## low-density a-InGaZnO4 model with ρ = 5.24 g·cm⁻³, O atom (bonded to 1 In, 2 Ga and 1 Zn; 3.80 Å from the defect) at an O vacancy holding one H (charge -1; as H on metal; the missing O was bonded to 1 Ga and 2 Zn; nearest metals Zn at 1.3 Å, Zn at 1.6 Å, Ga at 1.7 Å, In at 3.1 Å and Zn at 3.5 Å)
r²SCAN results
remark: such values missed their lab check; a learned potential made the glass; metals trap two of the electrons, and in HSE06 such forms are almost never as stable as charge +1
quadrupole coupling C_Q of ¹⁷O: -1.84 MHz
field-gradient asymmetry η: 0.46